ScGaAl2N4 in P3m1 / MACE-MPA-0 (machine-learned potential) / lowest ω_opt(Γ) (< 0 if imaginary): 89.88 1/cm
Cr2La2GeO9 in C2/m / PBE+U / largest single-site spin moment (m_max): 2.480 μ_B
Ti4LiNaO6 in P-3m1 / DFT-LDA / density of states within about 0.4 eV of the Fermi energy: 0.342 states/eV per atom
Ta2HfNbCo6Ge2 in P3m1 / MACE-MPA-0 (machine-learned potential) / isotropic shear modulus μ (Hill approximation): 86.58 GPa / E_VRH: 226.8 GPa / single-crystal elastic constant C11: 345.9 GPa / single-crystal elastic constant C12: 136.0 GPa / single-crystal elastic constant C13: 124.5 GPa / single-crystal elastic constant C33: 326.5 GPa
FePtSe2 in P-3m1 / MACE-MPA-0 (machine-learned potential) (remark: without LO-TO splitting) / ω_max(Γ): 161 1/cm
RhFe3 in Fm-3m / MACE-MPA-0 (machine-learned potential) / ΔH_f: 0.00 eV per atom
Ge2SnMgO4 in P4mm, at a pressure of 6 GPa / rVV10 / lattice constant a: 3.770 angstrom / unit-cell parameter c: 7.891 angstrom / D_calc: 5.215 g/cm3 / mean distance to the closest neighbouring atom: 2.067 angstrom / shortest Ge nearest-neighbour distance: 2.100 angstrom / maximum first-shell bond length around germanium: 2.110 angstrom
spinel silicon nitride / DFT (PBEsol) / calculated band gap: 3.29 eV [observed: band gap = 5.05 eV (γ, spinel, direct)]